DFT-HSE06 run on alpha-Al2O3, interstitial Pt atom (Pt_i), charge +1, spin 1/2, about C1 symmetry, nucleus: O with 3 Al at 1.86 to 1.94 Å and 1 Pt at 2.02 Å, 2.02 Å from the atom with the most spin finished: local p-channel spin population (PAW-sphere projection) = 0.073 electrons